DFT results

Task: estimate the LAK on r2SCAN geometries result for an O atom (bonded to 3 Ga; 3.31 Å from the defect) at an O vacancy (charge 0; the missing O was bonded to 1 In and 2 Ga; nearest metals Ga at 1.4 Å, In at 1.7 Å, Ga at 2.6 Å, Ga at 3.5 Å and Ga at 3.5 Å) in amorphous In-Ga-O with In:Ga = 1:5 (remark: such values missed their lab check; a learned potential made the glass; includes a lasting rearrangement of the glass).
Answer: ¹⁷O QCC (C_Q) 4.64 MHz

Q: What does ωB97M-V//ωB97X-D3(BJ) give for the gas-phase dissociation Rh(NMe2)3⁺ → Rh(NMe2)2 + NMe2⁺ (rearranged) (remark: not checked against measurements; a structure keeps a stray imaginary mode)?
A: The reaction energy for dissociation at 0 K is 1.18 eV.